We ran PBEsol ΔSCF on HSE06 geometries on an O atom (bonded to 2 Si at 1.62 to 1.63 Å with an angle of 143°; 5.2 Å from the defect's centre; 4.5 Å into the amorphous SiO2 from the interface) at an O vacancy (charge 0; 4.6 Å into the amorphous SiO2 from the interface) in a stack of orthorhombic Hf0.5Zr0.5O2(100) on amorphous SiO2 (remark: atoms' shifts narrowly missed their lab check; one small model of the interface; the alloy is an ordered stand-in; includes this model's interface dipole) and found that its core-level O 1s binding-energy shift (relative to the mean line inside the orthorhombic Hf0.5Zr0.5O2 without the defect) is 1.68 eV, its initial-state part of the O 1s shift (relative to the mean line inside the orthorhombic Hf0.5Zr0.5O2 without the defect) is 0.08 eV and its final-state contribution to the O 1s core-level shift relative to the average line inside defect-free orthorhombic Hf0.5Zr0.5O2 is 1.60 eV. When interstitial N next to interstitial N in wurtzite AlN (P63mc) (charge -2, atom: Al with 5 N at 1.77 to 2.15 Å, 1.8 Å from the defect) is calculated with HSE06 ΔSCF on r2SCAN geometries (remark: such values missed their lab check, which had only other elements), the ΔEB(Al 2p) relative to the perfect crystal is -1.76 eV. We ran PBE0-D3(BJ)//ωB97X-D3(BJ) on gaseous CH3Cl (name: chloromethane) and found that its vertical ionization potential is 11.18 eV and its adiabatic ionization potential is 11.01 eV. When hexagonal Pt2B (P63/mmc) is calculated with rev-vdW-DF2 (remark: not checked against measurements), the formation enthalpy at 298 K including harmonic vibrational contributions is -0.180 eV per atom. We ran r2SCAN with HSE06 band edges on In_{Sc} in cubic Sc2O3 (Ia-3) (Wyckoff 8a site with 6 O neighbours, mean distance 2.12 Å, under the most favourable growth conditions, Δμ_In = -2.98 eV and Δμ_Sc = -8.01 eV relative to the elemental phases) (remark: not checked against measurements) and found that its formation energy at the VBM for charge state 0 is 0.23 eV, its formation energy at the VBM for charge state -1 is 5.80 eV, its formation energy at the VBM for charge state -2 is 10.59 eV and its midgap formation energy is 0.23 eV. When the P21/c monoclinic phase of ZrO2 with Si dopants on 6.25% of cation sites and Ce co-dopants on 6.25% (stress-free, Zr28Si2Ce2O64 SQS supercell, one configuration) is calculated with PBEsol (remark: not checked against measurements; the monoclinic phase is strongly distorted), the mean high-frequency relative permittivity is 5.29. We ran PBE0-D3(BJ)//ωB97X-D3(BJ) on gaseous IrI3 (name: iridium triiodide) (remark: not checked against measurements; a ground state's spin is unsure) and found that its adiabatic ionization potential is 7.96 eV and its adiabatic electron affinity (AEA) is 3.57 eV. We ran r2SCAN+rVV10 on the reaction BH3(g) → BH2* + H* (dissociative adsorption) at the two atoms of one dimer (bare Si and bare Si) on clean Si0.75Ge0.25(001)-2×1, strained to the lattice of Si (−1.0%) (2.36 nm² cell) (remark: one random arrangement of the alloy) and found that its zero-point energy correction to the activation energy from the adsorbed state is -0.05 eV, its zero-point correction to ETS, with the separated reactants as the zero of energy is 0.06 eV, its zero-point vibrational contribution to ΔE_ads in the pre-reaction state is 0.10 eV and its change in the product's energy relative to the separated reactants on including ZPE is 0.07 eV. We ran HSE06 ΔSCF on r2SCAN+rVV10 geometries on a C atom (in CH3; bonded to 3 H, and to Si of the surface) of reacted AlMe3 (split into C2H6AlCl (with Cl from the slab, with no bond to the surface) and CH3 (on Si)) on Si(100)-(2×1) with the dangling bond of every dimer atom saturated by one Cl (surface coverage 0.85 nm⁻²) (remark: not checked against measurements; other products may be lower) and found that its ΔBE(C 1s) vs. C bonded to 3 H and Al in AlMe3(g) is -0.02 eV. When wurtzite GaN with Ca on 25% of the cation sites and Ge on 25% of the cation sites (stress-free, one quasi-random Ga24Ca12Ge12N48 cell) is calculated with PBEsol (remark: the same calculation in HSE06 missed its lab check), the theoretical band gap Eg (counting any defect levels) is 0.70 eV. When a nearest-neighbor Al_{Ga}–O_{i} pair in beta-Ga2O3 (C2/m) (charge -1, spin 1/2, on the Ga site with 6 O at a mean 2.00 Å, about C1 symmetry, nucleus: Ga with 6 O at 1.93 to 2.19 Å, 2.49 Å from the atom with the most spin) is calculated with DD-PBE0 on HSE06 geometries (remark: this charge is never the stable one), the ⁶⁹Ga nuclear quadrupole coupling eQV_zz/h is 23.8 MHz and the net spin within the atom's Voronoi cell is -0.006 electrons. We ran RPBE-D3//r2SCAN+rVV10 on Hf(NEtMe)4 adsorbed on amorphous HfO2 with 6.7 OH per nm² (undissociated, 0.42 molecules/nm²) (remark: not checked against measurements; partly dissociated, with a bond stretched by over 18%; one small patch, and a learned potential made the glass; at best metastable, as a reacted form is lower in r2SCAN+rVV10) and found that its energy of adsorption, negative when adsorption is favorable is -1.57 eV. When monoclinic AlAu (P21/m) (stoichiometric composition, β = 92°) is calculated with PBEsol + transition-state theory with r2SCAN vibrations (remark: the same calculation in r2SCAN missed its lab check on diffusion in compounds; a lower path may exist), the Arrhenius activation energy at 300 °C of the net-transport (not tracer) diffusivity of whole formula units (across (001)) is 2.25 eV, the log10 of the net-transport (not tracer) diffusivity of whole formula units in cm²/s at 100 °C (across (001)) is -30.7, the log10 of the net-transport (not tracer) diffusivity of whole formula units in cm²/s at 300 °C (across (001)) is -20.1 and the log10 of the net-transport (not tracer) diffusivity of whole formula units in cm²/s at 400 °C (across (001)) is -17.2. When breakdown of Al(CH3)I already adsorbed on molybdenum (321) into AlI* and CH3* is calculated with harmonic transition-state theory on optB88-vdW//rev-vdW-DF2 (remark: the same calculation in rev-vdW-DF2 missed its lab check on barriers; no saddle, as the path falls straight to the products; a reactant or product has no intact minimum), the log10 of the site-normalized backward rate constant in s⁻¹ at unit coverages, 300 °C is 3.2. We ran r2SCAN + Boltzmann transport with a constant mean free path on CaPtSb (Pnma) (r2SCAN structure, axes b < a < c) (remark: this method missed its lab check; so anisotropic that a polycrystal's value can lie far from the mean) and found that its apparent charge-carrier density from the modulus of the mean Hall constant at 295 K is 2.80 ×10²² cm⁻³ and its carrier Hall mobility normalised to a mean free path of 1 nm at 295 K is 1.17 cm²/Vs. When the F_O defect in a-In-Ga-Zn-O with a cation ratio of In:Ga:Zn = 1:3:2 (host O site with Ga/Zn/Zn/In neighbours originally at 1.79/1.94/2.10/2.41 Å) is calculated with HSE06 (remark: a learned potential made the glass; not checked against measurements; one site in one model; the ion has left its site, so it's more like an interstitial near a neutral vacancy), the Ec − ε(+1/-1) is -0.32 eV. We ran LAK on carbon on nitrogen's site in a stack of monoclinic HfO2(010) sandwiched between TiN(001) electrodes (topmost electrode plane facing the oxide at interface 1, 5 Ti ligands, Ns = 9.4×10¹³ cm⁻²) (remark: one site in one model) and found that its QTAIM atomic charge of C is -1.91 e. When the oxidative attack of peracetic acid on the Ge–Si bond of Ge(SiH3)(OH)2–SiH3 (a cluster mimicking SiGe) in aqueous medium (with 3 extra water molecules treated explicitly, 1 mol L⁻¹ etchant, oxidation via a multistep mechanism) is calculated with LC-ωPBE-D3(BJ)/SMD//B3LYP-D4 (remark: this method missed its lab check; ωB97M-V's barriers for Ge and SiGe are far above those from measured etch rates), the ΔG‡ at 25 °C (maximum rise in G from the reactants or any prior minimum) is 87.8 kJ/mol and the log10(k_Eyring/s⁻¹) per bond at 25 °C with 1 mol/L etchant is -2.6. When the gas-phase reaction AlH2F → AlH2 + F is calculated with a collision-limit estimate on ωB97M(2)//PBE0-D3(BJ) with Lindemann falloff (remark: not checked against measurements), the upper bound on the rate constant as log10(k/s⁻¹), 300 °C, 100 Pa N2 is -46.6. We ran rev-vdW-DF2 on an ordered monolayer of the phosphonic acid C4H11O3P (R-PO(OH)2 → RPO3* + H2, R = butyl) on bare TiN(100) (3.74 molecules per nm², 1 per cell) (remark: this kind of calculation missed its lab check) and found that its monolayer height, measured from the uncoated surface's highest atom to the molecules' highest atom with H omitted is 6.6 angstrom. When the polar Pca2₁ phase of HfO2 with 3.12 cat.% La and 3.12 cat.% Ta (0 GPa, one Hf30LaTaO64 quasirandom supercell, spatially uniform +P to −P switching, cross-plane oxygen motion through Pbcm) is calculated with LDA (remark: not checked against measurements), the ferroelectric switching barrier is 156.6 meV per formula unit, the energy offset of the reversed-polarization state from the starting state, without dopant migration is 0.0 meV per formula unit and the Ps along c (ΔP/2) is 67.5 μC/cm². We ran r2SCAN+rVV10 on the 180° domain wall on (110) in tetragonal PbTiO3 (at +1% biaxial strain across the polar axis) (remark: this method missed its lab check) and found that its domain-wall width, defined as 2ξ of the fitted tanh profile is 3.1 angstrom. We ran r2SCAN+rVV10 on NF3 adsorbed on bare CoSi2(111), ending in a Si-Co-Si trilayer (coverage 0.91 per nm², reacted: split into N (on Co and Si) and 3 × F (on Si), 3 F-N bonds opened) (remark: not checked against measurements; other products may be lower) and found that its ΔE_ads, reactive, from the gas phase (exothermic < 0) is -11.09 eV. We ran r2SCAN-D4//ωB97X-D3(BJ) on the gas-phase dissociation IrF3(NH2) → IrF2(NH2) + F (remark: not checked against measurements) and found that its bond cleavage energy at 0 K is 4.06 eV. We ran PBEsol on r2SCAN geometries on substitutional Si on the Ru site in amorphous Ru37Ta37N26 (arithmetic mean over sites) (remark: not checked against measurements; a learned potential made the glass; only 1 site gave a value; sites were chosen for an easy hop of the host's atom) and found that its solute–vacancy binding energy for an adjacent Ru vacancy (positive = attraction) is 0.56 eV and its vacancy-hop activation energy relative to Ru self-diffusion (migration barrier difference minus binding energy) is -0.69 eV. When a supported Fe_6 cluster on a graphene sheet (prior to any reaction with the substrate) is calculated with r2SCAN+rVV10 (remark: this method missed its lab check), the energy of the heaped or upright form less the flat-lying form is -2.30 eV. We ran optB86b-vdW on r2SCAN geometries on Mg_{Ni} in orthorhombic NiSi (Pnma) (remark: not checked against measurements) and found that its E_sol(Mg), μ_Mg = E_bulk(Mg), μ_Ni = E_bulk(Ni) is 2.64 eV. When an O atom (bonded to 3 Al at 1.76 to 1.80 Å; 1.9 Å into the amorphous Al2O3 from the interface) in a stack of all-amorphous Al2O3-on-InGaZn4O7 stack is calculated with HSE06 (remark: one small model of the interface), the ground-state IAO charge of O is -0.91 e. When a Ga atom (neighbours O at 1.83, 1.85 and 1.90 Å; H at 1.58 Å; nearest metal Ga at 3.09 Å; 1.58 Å from the defect) at an O vacancy holding one H (charge +1; as H on metal; the missing O was bonded to 1 In and 3 Ga; nearest metals Ga at 2.0 Å, Ga at 2.3 Å, Ga at 2.4 Å, In at 2.5 Å and Ga at 3.7 Å) in non-crystalline InGaZnO4 is calculated with LAK on r2SCAN geometries (remark: such values missed their lab check; a learned potential made the glass; the sign means little, as η is near 1), the gallium-71 quadrupolar coupling C_Q is -14.5 MHz and the asymmetry parameter η of the electric field gradient tensor is 0.97. When the reaction O-H* + Si3H8 → O-SiH(SiH3)2* + H2 on amorphous Si2N2O functionalized with NH2 at 1.7/nm², OH at 3.4/nm² and NH at 3.4/nm² (surface cell area 1.18 nm², p = 10 Pa) is calculated with transition-state theory on rev-vdW-DF2//r2SCAN+rVV10 (remark: this method missed its lab check on sticking probabilities; its edge-sharing tetrahedra may be unusually reactive; one patch of a glass that a learned potential made; the slab has a lower form), the log10(r_net / s⁻¹) per site at 150 °C, competing reactions neglected is -10.6, the log10(r_net / s⁻¹) per site at 250 °C, competing reactions neglected is -8.7, the log10(r_net / s⁻¹) per site at 350 °C, competing reactions neglected is -7.4 and the log10(r_net / s⁻¹) per site at 450 °C, competing reactions neglected is -6.5. We ran ωB97M-V//ωB97X-D3(BJ) on gaseous Nb(NMe2) (name: (dimethylamido)niobium) and found that its contribution of niobium 5s atomic orbitals to the molecular orbital that loses an electron on vertical ionization is 74 %, its contribution of niobium 4d atomic orbitals to the molecular orbital that loses an electron on vertical ionization is 21 %, its proportion of the orbital losing an electron on vertical ionization that is not described by the free atoms' occupied shells is 4 % and its r_rms (ionized orbital, vertical ionization) is 2.0 angstrom. We ran r2SCAN on HSE06 geometries on Ti on Si's site next to interstitial H in beta-Si3N4 (P63/m) (charge -2, spin 1/2, about Cs symmetry, nucleus: Ti with 1 H at 1.78 Å and 4 N at 1.93 to 2.07 Å, part of the defect and with the most spin) (remark: transition-metal guests' couplings missed their lab check; much of the isotropic part may be the PAW potential's error; the orbital term is left out, and may be large; in a test radical the isotropic part was over 25% off the all-electron value) and found that its ⁴⁷Ti isotropic hyperfine coupling constant is 25.5 MHz.